| Crystal | Symmetry | Functional | Result |
|---|---|---|---|
| V2Ni | I4/mcm | r2SCAN | solar-weighted absorptance of a planar surface 36 %; localized surface plasmon resonance quality factor −ε_1/ε_2 at 633 nm 0.10; reflectivity at 633 nm 63 %; visible light transmittance of a film 10 nm thick 14 %; difference in reflectivity between polarization directions at a wavelength of 633 nm 3 points; average interband ε_2 from 800 to 2500 nm 55.7 |
| tetragonal BaPd2Sb2 | I4/mmm, #139 | r2SCAN+rVV10 | solar-weighted absorptance of a planar surface 48 %; localized surface plasmon resonance quality factor −ε_1/ε_2 at 532 nm 0.11; reflectivity at 532 nm 50 %; visible light transmittance of a film 10 nm thick 37 %; difference in reflectivity between polarization directions at a wavelength of 532 nm 20 points |